Simulation summary

* bare Ru(0001) versus amorphous HfO2 with 6.7 OH per nm², initial uptake of (cyclopentadienyl)tris(dimethylamido)hafnium after the inhibitor C6H6 (100 Pa; a layer with a one-molecule gap in each cell wherever it stays), precursor at 10 Pa: transition-state theory on optB88-vdW//r²SCAN+rVV10 (no better than guessing on published processes) (remark: r2SCAN+rVV10 missed its lab check on sticking probabilities; first steps on ideal surfaces, not a film's selectivity; one patch of a glass that a learned potential made; this approach missed its lab check on selectivity; uptake on Ru(0001) is rough) log10 of the uptake rate on Ru(0001) over that on HfO2 (150 °C) -1.5